DFT results

- Sc$_5$AlN$_6$ [P4/mmm]: PET-OMat-S+D3(BJ) (machine-learned potential) energy of formation -1.95 eV per atom
- WReSe$_4$ [P$\bar{6}$m2]: GGA-PBE (remark: doubtful: it includes the strain energy of another functional's geometry) energy of formation -0.27 eV per atom
- IrTe$_2$ [C2/m]: PBE+D3(BJ) energy of formation -0.30 eV per atom
- HfSiO$_4$ [C222$_1$]: GGA-PBE energy of formation -3.05 eV per atom [measured: HfSiO4 (hafnon (zircon structure), I41/amd): formation enthalpy = -3.5422 eV/atom (298 K, drop solution calorimetry)]
- Mn$_2$Co$_3$O$_8$ [Cmce]: PBE+U energy of formation -1.43 eV per atom
- MoB$_2$ [P6$_3$/mmc]: GGA-PBEsol energy of formation -0.49 eV per atom [measured: MoB2 (phase not stated): formation enthalpy = -23 kcal/mol (298 K)]
- wurtzite InP [P63mc]: SevenNet-l3i5 (machine-learned potential) energy of formation -0.21 eV per atom [measured: InP (F-43m): formation enthalpy = -88.7 kJ/mol (298 K)]
- Hf$_2$Zr$_3$CN$_4$ [R$\bar{3}$m]: rSCAN (remark: doubtful: it includes the strain energy of another functional's geometry) energy of formation -1.87 eV per atom
- rutile MoO$_2$, started as rutile: GGA-PBEsol (remark: doubtful: it includes the strain energy of another functional's geometry) energy of formation -1.79 eV per atom [measured: formation enthalpy = -130 kcal/mol (tetragonal, TiO2 type, 298 K)]
- Cu$_2$AsF [P$\bar{4}$m2]: PBE+D3(BJ) (remark: doubtful: it relaxed to a cell whose proportions differ from the given one's by over 8%) energy of formation -0.33 eV per atom
- TiSn$_2$Se$_6$ [C2/m]: optB88-vdW energy of formation -0.54 eV per atom
- MgCdZn2O4 [Amm2]: r²SCAN+D3(BJ) energy of formation -1.81 eV per atom
- NbRh [Pmma]: GGA-PBEsol energy of formation -0.41 eV per atom
- Ga2TeSe [P4/mmm]: r²SCAN energy of formation 0.07 eV per atom
- LiGaTe$_2$ [P4/mmm]: GGA-PBEsol energy of formation -0.31 eV per atom
- Ga4Al2P3As3 [P3m1]: SevenNet-l3i5 (machine-learned potential) energy of formation -0.43 eV per atom
- W$_2$N [I4$_1$/amd]: TPSS (remark: doubtful: it includes the strain energy of another functional's geometry) energy of formation -0.06 eV per atom [measured: W2N (Fm-3m): formation enthalpy = -17.2 kcal/mol (298 K)]
- Sr$_2$InSbS$_6$ [Pmm2]: PET-OMat-S (machine-learned potential) energy of formation -0.90 eV per atom
- Sr$_2$MnTeO$_6$ [C2/m]: GGA-PBEsol energy of formation -2.09 eV per atom
- W$_2$SiGe [Pmmm]: PET-OMat-S (machine-learned potential) energy of formation 0.35 eV per atom
- In$_6$Te [R$\bar{3}$m]: r²SCAN energy of formation -0.03 eV per atom
- WMoO$_4$ [P$\bar{4}$2$_1$m]: GGA-PBE (remark: doubtful: it includes the strain energy of another functional's geometry) energy of formation -1.91 eV per atom
- Pb$_3$Cr$_2$O$_7$ [Cmc2$_1$]: PBE+U energy of formation -1.76 eV per atom
- Pb2HfTiO6 [P4/mmm]: GGA-PBE (remark: doubtful: it includes the strain energy of another functional's geometry) energy of formation -2.53 eV per atom